Computed values

PBEsol run on beta-Sn (I41/amd), at 6 GPa finished: DOS near EF (about ±0.2 eV) = 0.421 states/eV per atom, Fermi-surface average of vF = 13.63 10⁵ m/s, direction-averaged Drude plasma frequency = 9.621 eV, basal-plane Drude plasma energy ħω_p = 9.855 eV, c-axis unscreened plasma energy = 9.135 eV, direction-averaged ρλ = 7.819 10⁻¹⁶ Ω m²
LDA run on B2 MgLa (Pm-3m) finished: DOS near EF (about ±0.2 eV) = 0.945 states/eV per atom, Fermi-surface average of vF = 3.985 10⁵ m/s